Calculated properties

## Zr2Ag2InSn3 (Fmmm)
MS-PBEl results
remark: doubtful: it includes the strain energy of another functional's geometry
excess enthalpy over a mechanical mixture of P4/mmm ZrAgIn2 and P4/mmm ZrAgSn2: -5.152 meV/atom